crystal, space group, system, theory, total energy per atom referenced to zero strain [meV per atom], mean in-plane stress σ∥ (positive = tensile) [GPa]
Sr3ZrTi2O9, "Cmmm, No. 65", -1.5% biaxial strain in the (001) plane, DFT-r2SCAN, 7.638, -6.314